surface reaction CH3OH* → CH2OH* + H* on the Al-terminated γ-TiAl(110) surface / harmonic transition-state theory on optB88-vdW//rev-vdW-DF2 (remark: the same calculation in rev-vdW-DF2 missed its lab check on barriers) / log₁₀ of the forward rate constant kf (s⁻¹) at 200 °C: -4.2 / log₁₀ of the forward rate constant kf (s⁻¹) at 300 °C: -1.4 / log₁₀ of the forward rate constant kf (s⁻¹) at 400 °C: 0.6 / log10 of the reverse reaction rate per site in s⁻¹ at unit coverages and 300 °C: -1.2 / log10 γ at 300 °C, γ = reaction probability per gas-surface collision: -11.3